Within r2SCAN, a pair made of substitutional titanium on the silicon site and the silicon vacancy (Ti_Si–V_Si) in 4H-SiC (most favourable atomic arrangement for each defect charge) (remark: not checked against measurements) is found to have an Ω_rel for q = -3 with E_F at the valence-band maximum of 8.4 Å³, a relaxation volume of the defect with charge -3, electron chemical potential at the CBM of 7.3 Å³, a biaxial strain coefficient of the formation energy ((001) plane, tensile strain positive) in charge state -3, Fermi energy at the valence-band maximum of -218 meV/%, a strain sensitivity of the defect formation energy under [100] uniaxial tensile stress, signed minimum over orientations (q = -3, Fermi level at VBM) of -110 meV/% and a strain coefficient of the formation energy (tension positive) for uniaxial loading along [100] with free lateral relaxation, most positive over orientations, charge -3, Fermi level at E_V of -72 meV/%.

Niobium at an interstitial site (Nb_i) in Ni2Si in #62 was studied in RPBE on r²SCAN geometries (remark: not checked against measurements; the whole cell distorts, so it may depend on the cell's size; it pushes an atom of Ni off its site), where its Nb defect formation energy (reference: elemental bulk Nb) equals 3.18 eV.

Within PBEsol ΔSCF on HSE06+D3(BJ) geometries, an O atom (bonded to 3 Hf at 2.02 to 2.07 Å; 5.0 Å from the defect's centre; 4.8 Å into the amorphous HfO2 from the other interface) at an O vacancy (charge 0; 4.2 Å into the amorphous HfO2 from the interface) in a stack of a-HfO2-coated MoS2 monolayer (remark: atoms' shifts narrowly missed their lab check; one small model of the interface) is found to have an oxygen 1s binding energy minus its average over the interior of the amorphous HfO2 lacking the defect of 0.26 eV, an initial-state (IS) core-level shift ΔE_IS of O 1s, with the mean binding energy inside the defect-free amorphous HfO2 taken as zero of 0.23 eV and a total minus initial-state O 1s BE shift, both measured from the mean line inside the amorphous HfO2 with the defect absent of 0.03 eV.

Within r²SCAN+rVV10, a surface Ti atom (bonded to 4 O, and to 2 O of the adsorbate; 1.4 Å below the adsorbate-free surface's top heavy atom) beside the adsorbed product of the step OH* + H2O2 → OOH* + H2O on hydroxylated anatase TiO2(001) surface (4.7 terminal OH/nm²) (0.78 nm⁻² coverage) (remark: the real surface's full reconstruction is left out; the product may have lower forms) is found to have a shortest Ti–O bond of 1.77 angstrom, a longest Ti–O bond length of 2.04 angstrom, a shortest surface–adsorbate Ti–O distance of 1.88 angstrom and a Ti-O bond length to adsorbate (max) of 2.08 angstrom.

lanthanum–gadolinium co-doped tetragonal Hf0.5Zr0.5O2 (P42/nmc), on 3.12% and 3.12% of cation sites respectively, with 1.56% of O sites vacant as compensation (zero stress, one Hf15Zr15LaGdO63 special quasirandom structure (SQS)) was studied in r2SCAN (remark: the same calculation in r2SCAN+rVV10 missed its lab check; the tetragonal cell is distorted, and is tetragonal only on average), where its ΔE vs. Pca2_1 equals 20.4 meV per formula unit.

Within r²SCAN+rVV10, wurtzite AlN with Sr on 25% of the cation sites and Sn on 25% of the cation sites (stress-free, one quasi-random Al24Sr12Sn12N48 cell, single domain) (remark: this method missed its lab check; the gap is narrow, which makes responses unsure) is found to have a 33 component of the piezoelectric strain tensor d of 9.2 pm/V, a 31 component of the piezoelectric strain tensor d of -3.5 pm/V, a 15 component of the piezoelectric strain tensor d of -4.2 pm/V and a d33,f of a substrate-clamped film along the c axis of 6.45 pm/V.

the surface obtained from bare rutile GeO2(110) by removing 2.8 O per nm² and incorporating 2 Br for every O lost (in-plane supercell area: 1.07 nm2) was studied in r²SCAN+rVV10 (remark: sensitive to the slab's thickness), where its highest occupied state of the slab's upper half relative to the vacuum level equals -7.07 eV and its conduction band edge of the slab's upper half on the absolute (vacuum) scale equals -5.00 eV.

An O atom (bonded to 2 Hf at 1.94 to 1.97 Å with an angle of 110°; 3.3 Å from the defect's centre; 1.3 Å into the amorphous HfO2 from the interface) at an O vacancy (charge 0; 4.2 Å into the amorphous HfO2 from the interface) in a stack of amorphous HfO2 on monolayer WSe2 was studied in PBEsol ΔSCF on HSE06+D3(BJ) geometries (remark: atoms' shifts narrowly missed their lab check; one small model of the interface), where its O 1s core-level shift relative to the same atom in the defect-free structure equals -0.12 eV, its O 1s core-level shift in the initial-state approximation, with respect to the same atom in the absence of the defect equals -0.07 eV and its core-hole screening contribution to the O 1s shift with respect to the same atom in the absence of the defect equals -0.05 eV.

An O atom (bonded to 3 In and 1 Zn; 2.74 Å from the defect) at interstitial H (charge -1; as H on metal; nearest metals Zn at 1.6 Å, Ga at 2.9 Å, In at 3.0 Å, Zn at 3.0 Å and In at 3.5 Å) in a-In–Ga–Zn–O with cation ratio In:Ga:Zn = 2:1:2 was studied in r2SCAN (remark: not checked against measurements; a learned potential made the glass; usually not the lowest form at this charge; without the cell's charged background, about 0.2 eV higher per unit of positive charge; with the core hole its sign may differ), where its initial-state O 1s core-level binding energy shift relative to the O average in the defect-free film equals 0.06 eV and its initial-state O 1s core-level binding energy shift relative to the same atom in the defect-free structure equals -0.46 eV.

A pair made of substitutional arsenic on the silicon site and substitutional gallium on the silicon site (As_Si–Ga_Si) in low quartz (SiO2) (charge +1, spin 1/2, about C1 symmetry, nucleus: O with 1 Si at 1.60 Å and 1 Ga at 1.75 Å, 3.01 Å from the atom with the most spin) was studied in HSE06 (remark: HSE06, which gave the structure, may spread the hole too far), where its ¹⁷O Fermi contact term equals 0.00 MHz, its ¹⁷O anisotropic hfi parameter (A∥ − a)/2 equals -4.57 MHz, its nuclear quadrupole coupling constant of ¹⁷O equals -5.52 MHz, its quadrupolar asymmetry parameter η_Q equals 0.53, its net spin within the atom's Voronoi cell equals 0.024 electrons and its atomic p spin population ρ_p (PAW sphere) equals 0.022 electrons.

Within r²SCAN on HSE06 geometries, a pair made of substitutional tin on the hafnium site and substitutional titanium on the hafnium site (Sn_Hf–Ti_Hf) in m-HfO2 (charge +1, spin 1/2, about C1 symmetry, nucleus: Sn with 7 O at 2.03 to 2.37 Å, part of the defect, 2.27 Å from the atom with the most spin) is found to have a net spin within the atom's Voronoi cell of -0.005 electrons.

Within HSE06, substitutional silver on the gallium site (Ag_Ga) in β-Ga2O3 (charge +1, spin 1/2, on the Ga site with 6 O at a mean 2.00 Å, about C1 symmetry, nucleus: Ga with 6 O at 1.91 to 2.13 Å, 1.95 Å from the atom with the most spin) (remark: the isotropic part lacks core polarization) is found to have an isotropic hyperfine parameter a(⁶⁹Ga) of -44.3 MHz and a Ga-69 dipolar hyperfine constant A_dip (A∥ = A_iso + 2A_dip) of 0.66 MHz.